compound; theory; closest atomic contact across the interface [Å]; dipole-induced potential shift at the interface [eV]
tetragonal CuAlS2 (110) covered by monoclinic Pd7Se2 (001); r2SCAN+rVV10; 2.32; -0.29
monoclinic ZrSe3 (001) covered by anti-ThCr2Si2-type Gd2BiO2 (001); r2SCAN+rVV10; 2.88; -0.86
cubic La2Hf2O7 (110) covered by hexagonal BaAg5 (11-21); r2SCAN+rVV10; 2.42; 0.71
rhombohedral RbLuO2 (10-14) covered by cubic CoSi2 (111); r2SCAN+rVV10; 1.70; 3.27
Cmce Ga(111) on P21/c As2Se3(010); r2SCAN+rVV10; 2.51; -0.63
cubic CsCl (110) covered by hexagonal YGa2 (11-20); r2SCAN+rVV10; 2.73; 2.33
orthorhombic MgTi2O5 (110) covered by L10 MnPt (101); r2SCAN+rVV10; 1.99; 1.11
orthorhombic InPO4 (011) covered by bcc Mo (110); r2SCAN+rVV10; 2.09; -1.32
P6/mmm TiB2(0001) on Pnma SrCO3(001); r2SCAN+rVV10; 2.09; 4.43
chalcopyrite CuInTe2 (001) covered by orthorhombic CuTe (001); r2SCAN+rVV10; 3.62; -0.21
Pm-3m TiIr3(100) on F-43m LiAlGe(100); r2SCAN+rVV10; 2.48; 1.07
Fddd TiSi2(001) on R-3m BaSiF6(11-20); r2SCAN+rVV10; 2.19; 0.47